Simulation summary

NiAg3 (I4/mmm); DFT (PBEsol); phonon-limited in-plane resistivity ρab at 300 K: 3.124 micro-ohm cm; phonon-induced electrical resistivity in the c direction at 300 K: 2.604 micro-ohm cm; λ: 0.086; conduction-electron mean free path at 300 K: 36.33 nm